Calculated properties

beta-Ga2O3(010) bearing 5.8 terminal OH/nm² and 5.8 bridging OH/nm², etch step *Ga + *OH + HCl(g) + H2O(g) → *Ga-Cl + H2O(g) + H2O(g) (HCl turning OH into H2O, with H2O as the proton's relay), 1.37 nm² cell by r2SCAN+rVV10 => ZPE contribution to E_coads of both molecules before reaction 0.17 eV, zero-point contribution to ΔE_rxn from separated reactants to separated products 0.04 eV
monoclinic HfO2 in P21/c, C–La complex (C_O–La_Hf), on the O site with 3 Hf neighbours at a mean 2.08 Å, net spin 1 μB at charge +2 and 2 μB at charge +1, in a metastable form at charge +2 by hybrid DFT (HSE06) (remark: it has rearranged away from the named sites; one charge is never the lowest (negative U); such values missed their lab check) => full width at half maximum of the emission band at 0 K for electron capture at charge +2 0.59 eV
3C-SiC in F-43m, Ga on Si's site, 3C polytype, charge 0, spin 1/2, about C3v symmetry, nucleus: C with 4 Si at 1.88 to 1.89 Å, 6.31 Å from the atom with the most spin, mean of 3 alike by hybrid DFT (HSE06) => isotropic HFCC for ¹³C 2.17 MHz, dipolar part of the ¹³C hyperfine interaction, (A∥ − A_iso)/2 1.76 MHz, atomic spin population (Voronoi partitioning) 0.015 electrons, N_s↑ − N_s↓ in the atom's PAW sphere 0.001 electrons, integrated p spin density inside the atomic PAW sphere 0.010 electrons
a-InGaZnO (In:Ga:Zn = 3:2:1), Ga atom (bonded to 4 O; 3.15 Å from the defect) at interstitial H (charge -1; as H on metal; nearest metals Zn at 1.7 Å, Zn at 1.8 Å, Ga at 3.1 Å, Zn at 3.1 Å and Ga at 3.2 Å) by HSE06 on r2SCAN geometries (remark: such values missed their lab check; a learned potential made the glass; usually not the lowest form at this charge) => ⁷¹Ga QCC (C_Q) 11.0 MHz
2×1-reconstructed Ge(100) with each dimer atom terminated by one H, reaction Ge-H* + Zr(NMe2)4 → Ge-Zr(NMe2)3* + HNMe2 (ligand exchange on a hydrogen-ended surface), 1.28 nm² cell by r2SCAN+rVV10 (remark: not checked against measurements) => transition-state energy relative to the adsorbed state 0.24 eV, transition-state energy relative to the separated reactants -0.46 eV, ΔE‡_rev (adsorbed products) 0.60 eV, E_a,overall incl. desorption (largest energy increase from any state to a later one) 0.52 eV
HCO(a) → CO(a) + H(a) on RuAl(110)-Al/Ru by RPBE//rev-vdW-DF2 => barrier height from the adsorbed reactant to the transition state 0.44 eV
SiO2 on the polar faces of 4H-SiC (model 4), C atom (bonded to 1 C at 1.61 Å and 3 Si at 1.89 to 1.94 Å; 1.3 Å from the defect's centre; 1.2 Å into the 4H-SiC from the interface at the Si face (0001) of 4H-SiC) at a regular C-C bond with added 2 H (charge 0; 0.6 Å into the 4H-SiC from the interface at the Si face (0001) of 4H-SiC) in a stack by PBEsol ΔSCF on HSE06 geometries (remark: atoms' shifts narrowly missed their lab check; one small model of the interface; the named bond stays whole, and another breaks) => change in the same atom's C 1s binding energy on introducing the defect -0.02 eV, C 1s chemical shift due to initial-state effects, relative to the same atom in the defect-free system -0.10 eV, core-hole screening contribution to the C 1s shift with respect to the same atom in the absence of the defect 0.08 eV
alpha-CaF2, Y–vacancy complex (Y_Ca–V_Ca), in its lowest form at each charge by HSEsol (remark: not checked against measurements) => (0/-1) CTL above the VBM 1.47 eV, pressure derivative of the (0/-1) level position above the valence-band maximum 31 meV/GPa, pressure dependence of the (0/-1) level depth below E_C, d(E_C − E_T)/dP 38 meV/GPa